compound; space group; case; method; full width at half-maximum (FWHM) of the defect-related PL band at room temperature [eV]; Huang–Rhys parameter S of the defect center
β-Si3N4; -; manganese on the silicon site; the study of a defect (r2SCAN, along one configuration coordinate); 0.65; 7.2
TiV2O7; Pa-3; manganese on the vanadium site; the study of a defect (r2SCAN, along one configuration coordinate); 0.62; 8.8
ZnIn2SnP4; I-42m; manganese on the indium site; the study of a defect (r2SCAN, along one configuration coordinate); 0.20; 4.3
Hf(CN2)2; Pbcn; manganese on the hafnium site; the study of a defect (r2SCAN, along one configuration coordinate); 0.55; 10.7
MgAs2; I4_122; manganese on the arsenic site; the study of a defect (r2SCAN, along one configuration coordinate); 0.31; 16.9
Zn2Ti3O8; P4_332; antimony on the titanium site; the study of a defect (r2SCAN, along one configuration coordinate); 0.58; 9.8
willemite (Zn2SiO4); -; silver on the zinc site; the study of a defect (r2SCAN, along one configuration coordinate); 0.68; 18.6
moganite (SiO2); C2/c; antimony on the silicon site; the study of a defect (r2SCAN, along one configuration coordinate); 0.93; 17.3
Al4C2SeS; I-4; Cu on Al's site; the study of a defect (r2SCAN, along one configuration coordinate); 0.30; 5.1
Mg2Ni3O8; C2/m; Ru on Ni's site; the study of a defect (r2SCAN, along one configuration coordinate); 0.29; 3.0
X2-Y2SiO5; C2/c; iron on the silicon site; the study of a defect (r2SCAN, along one configuration coordinate); 0.80; 16.4
V2O5; C2/m; zirconium on the vanadium site; the study of a defect (r2SCAN+rVV10, along one configuration coordinate); 0.65; 13.5